Calculated properties

Compound; Symmetry; Theory; V/N [Å³/atom]
niobium manganese iron carbide Nb3Mn2FeC; Fd-3m, No. 227; DFT (r2SCAN); 13.8
PtO(NO3)2; P2_1/c, No. 14; HSE06+D3; 12.4